Simulation summary

formula, space group, case, functional, QTAIM atomic charge q(Au) [e], local magnetic moment on Au [μB], relaxation volume [Å3], nearest Au–N separation [Å], nearest Au–Nb separation [Å]
tetragonal Nb4N3, I4/mmm, "point defect Au_Nb, the lowest of the inequivalent sites", r2SCAN meta-GGA, -0.45, 0, 5.1, 2.49, 2.66